First-principles data

crystal & functional & remark & work function of the parted electrode [eV] & unrelaxed work of separation [J/m²] \\
\hline
GaZn on an a-ZrO$_{2}$ substrate & r²SCAN & a learned potential made the glass & 4.14 & 0.907 \\
Cd on an a-ZrO$_{2}$ substrate & r²SCAN & a learned potential made the glass & 3.86 & 0.419 \\
BaTa on an a-Al$_{2}$O$_{3}$ substrate & r²SCAN & a learned potential made the glass & 2.32 & 2.15 \\
AlTa on an a-ZrO$_{2}$ substrate & r²SCAN & a learned potential made the glass & 4.18 & 2.38 \\
CuHf on an a-Al$_{2}$O$_{3}$ substrate & r²SCAN & a learned potential made the glass & 3.64 & 2.78 \\
TlV on an a-HfO$_{2}$ substrate & r²SCAN & a learned potential made the glass & 3.69 & 0.576 \\
AuSc on amorphous Al2O3 & r²SCAN & a learned potential made the glass & 3.19 & 2.61 \\
Al$_{3}$Ti on an a-ZrO$_{2}$ substrate & r²SCAN & a learned potential made the glass & 4.13 & 2.13 \\